Q: What does r2SCAN meta-GGA give for Y3Ni2Ga4 in C2/m, no. 12?
A: The density of electronic states at εF is 0.44 per eV per atom.

Q: What does r2SCAN+rVV10 give for BaSrBiF2 in I4mm, no. 107?
A: The density of electronic states at εF is 0.16 per eV per atom.

Q: What does r2SCAN meta-GGA give for LiCa4Ag3 in Pmm2?
A: The density of electronic states at εF is 0.60 per eV per atom.

Task: estimate the r2SCAN meta-GGA result for Y5Al2Bi in I4/mcm, no. 140.
Answer: density of electronic states at εF 0.72 per eV per atom

Task: estimate the r2SCAN meta-GGA result for La4Cu5As8 in Amm2, no. 38.
Answer: density of electronic states at εF 0.15 per eV per atom

Task: estimate the r2SCAN meta-GGA result for Y2Rh3Al5 in Cmc21.
Answer: density of electronic states at εF 0.48 per eV per atom

Q: What does r2SCAN meta-GGA give for Sr2Au4Zn3In in P-4m2, no. 115?
A: The density of electronic states at εF is 0.40 per eV per atom.

Task: estimate the r2SCAN meta-GGA result for Sc6Mo7 in R-3m, no. 166.
Answer: density of electronic states at εF 1.14 per eV per atom

Q: What does r2SCAN meta-GGA give for BaZn4Ga2 in Cmmm, no. 65?
A: The density of electronic states at εF is 0.30 per eV per atom.

Q: What does r2SCAN meta-GGA give for Ta5VC6 in C2/m?
A: The density of electronic states at εF is 0.30 per eV per atom.

Q: What does r2SCAN meta-GGA give for La5NiAg4 in P4/mmm, no. 123?
A: The density of electronic states at εF is 0.87 per eV per atom.

Task: estimate the r2SCAN meta-GGA result for Y7Pt3 in P63mc, no. 186.
Answer: density of electronic states at εF 1.13 per eV per atom

Q: What does r2SCAN meta-GGA give for Sc8P3OS3 in R-3m, no. 166?
A: The density of electronic states at εF is 0.41 per eV per atom.

Q: What does r2SCAN meta-GGA give for Ni13Al2 in P-1, no. 2?
A: The density of electronic states at εF is 0.99 per eV per atom.

Task: estimate the r2SCAN meta-GGA result for La3CuSn2 in Pnma, no. 62.
Answer: density of electronic states at εF 0.43 per eV per atom

Q: What does r2SCAN+rVV10 give for InSnTe3 in C2/m, no. 12?
A: The density of electronic states at εF is 0.27 per eV per atom.

Task: estimate the r2SCAN meta-GGA result for Ru2MoAl in P4/mmm, no. 123.
Answer: density of electronic states at εF 0.55 per eV per atom

Q: What does r2SCAN meta-GGA give for MnNi3Rh4 in Pmma?
A: The density of electronic states at εF is 1.03 per eV per atom.

Task: estimate the r2SCAN meta-GGA result for FeRu2Al3 in P4/mmm, no. 123.
Answer: density of electronic states at εF 0.32 per eV per atom

Task: estimate the r2SCAN meta-GGA result for TlNiPuS3 in Cmcm, no. 63.
Answer: density of electronic states at εF 0.27 per eV per atom

Task: estimate the r2SCAN meta-GGA result for BaAg2Sn2 in I4/mmm.
Answer: density of electronic states at εF 0.50 per eV per atom

Task: estimate the r2SCAN meta-GGA result for Sc6IrGa3 in P21/m, no. 11.
Answer: density of electronic states at εF 0.50 per eV per atom

Task: estimate the r2SCAN meta-GGA result for Pd15Sn4Te in P4/mmm.
Answer: density of electronic states at εF 0.25 per eV per atom

Task: estimate the r2SCAN+rVV10 result for TlPdSe in C2/m.
Answer: density of electronic states at εF 0.12 per eV per atom

Task: estimate the r2SCAN meta-GGA result for Ca2PtGa10 in I4/mmm, no. 139.
Answer: density of electronic states at εF 0.26 per eV per atom

Task: estimate the r2SCAN meta-GGA result for Ca2IrGa3 in R-3m.
Answer: density of electronic states at εF 0.39 per eV per atom

Task: estimate the r2SCAN meta-GGA result for MgPtAl5 in P4/mmm, no. 123.
Answer: density of electronic states at εF 0.30 per eV per atom

Q: What does r2SCAN meta-GGA give for AlSb2O6 in P321, no. 150?
A: The density of electronic states at εF is 0.17 per eV per atom.

Task: estimate the r2SCAN meta-GGA result for Ti2PdAu in P4/mmm.
Answer: density of electronic states at εF 0.81 per eV per atom

Q: What does r2SCAN meta-GGA give for Sc2MgO in R3m, no. 160?
A: The density of electronic states at εF is 0.49 per eV per atom.

Task: estimate the r2SCAN meta-GGA result for Ru2Ir in Pnma, no. 62.
Answer: density of electronic states at εF 0.75 per eV per atom

Task: estimate the r2SCAN meta-GGA result for La2YPdPt2Sn3 in Amm2, no. 38.
Answer: density of electronic states at εF 0.33 per eV per atom